Calculations on the (010) Cu1 La6 Se5 surface in C2/m, no. 12 (film thickness 19.1 Å) with DFT (r2SCAN) yield a density of states N(E) averaged over approximately EF ± 0.2 eV of 0.607 states/eV per atom.

Calculations on a (100) film of Cu8Al (about 8 Å thick ({110} on the underlying cubic axes), with Co for the outermost Cu) with SOGGA yield a calculated band gap of 0.0 eV.

Calculations on Br_Se (site 2 of 2) in S1 Se1 Te2 Zn4 in R3m, no. 160 (1-in-6 replacement) with DFT (r2SCAN) yield a substitution energy E_sub of 1.5 eV.

With DFT-PBEsol, we obtain for neutral Cu_Zr in Cu1 Mn1 S4 Zr1 in Imma, no. 74 (28-atom simulation cell, with respect to the elemental phases) a formation enthalpy of 4.3 eV.

Calculations on Ti_Nb (site 1 of 4) in ordered NbAs0.5P0.5 in P1, no. 1 (1-in-12 replacement) with DFT (r2SCAN) (remark: doubtful) yield a substitution energy E_sub of 0.0 eV.

With r2SCAN+D3(BJ), we obtain for Te8 Ti3 V1 in R-3m, no. 166 a calculated band gap of 0.0 eV.

With BLYP, we obtain for the (100) surface of YIrSi3 in I4mm (8.3 Å film) a vacuum work function of 3.9 eV.

With MACE-MPA-0 (machine-learned potential), we obtain for the (110) Au1 Cu4 Y5 surface in P4/mmm, no. 123 (film thickness 9.8 Å) a surface energy of 0.9 J m⁻².

Calculations on the (11-20) barium hexafluorotitanate surface in R-3m, no. 166 (film thickness 3.7 Å) with HISS+SOC yield a calculated band gap of 8.1 eV.

With vdW-DF-cx, we obtain for Pt1 S4 Se2 Sn2 in Cm, no. 8 (remark: doubtful: it includes the strain energy of another functional's geometry) an enthalpy of mixing ΔH_mix from the C2/m end members Sn2PtS6 and Sn2PtSe6 of 7.586 meV per atom.

With DFT (r2SCAN), we obtain for the (101) magnesium indium selenide surface in I-42m, no. 121 (film thickness 15.5 Å) a valence band maximum below the vacuum level of 6.2 eV.

With hybrid DFT (HSE06), we obtain for the (11-20) surface of MgCd4Se2Te3 in R3m (4.5 Å film) a calculated band gap of 2.9 eV.

With MACE-MPA-0 (machine-learned potential), we obtain for Bi2 Gd2 O3 S3 in Cm, no. 8 an incompressibility of 40 GPa.

With DFT (r2SCAN), we obtain for Au2 Ni1 Zn3 in P4/mmm, no. 123 an incompressibility of 143 GPa.

Calculations on the (010) cadmium telluride surface in Pbca, no. 61 (film thickness 9.2 Å) with WC (remark: doubtful: it includes the strain energy of another functional's geometry) yield a surface energy of 0.2 J m⁻².

Calculations on the (001) surface of RbBeF3 in P212121 (6.3 Å film) with DFT (LDA) yield a valence band maximum below the vacuum level of 7.1 eV.